Calculated properties

CoCu [C2/m]
functional: AM05
remark: doubtful: it includes the strain energy of another functional's geometry
formation energy: 0.15 eV/atom